{"compound": "monoclinic hafnium oxide", "system": "C_O-Si_Hf complex, charge -1, spin 1/2, on the O site with 4 Hf at a mean 2.20 Å, about C1 symmetry, nucleus: Hf with 6 O at 2.03 to 2.26 Å and 1 C at 2.38 Å, 2.38 Å from the atom with the most spin", "method": "PBEsol on HSE06 geometries", "remark": "this charge is never the stable one", "net spin within the atom's Voronoi cell [electrons]": 0.054}
{"compound": "4H-silicon carbide", "space_group": "P63mc, hexagonal", "system": "pair made of a B atom occupying a Si lattice site and a vanadium atom occupying a Si lattice site, 4H polytype, charge -1, spin 1/2, on the hexagonal site of Si and the quasi-cubic site of Si, about C1 symmetry, nucleus: Si with 4 C at 1.87 to 1.90 Å, 3.2 Å from the atom with the most spin", "method": "DD-PBE0 on HSE06 geometries", "net spin within the atom's Voronoi cell [electrons]": 0.009}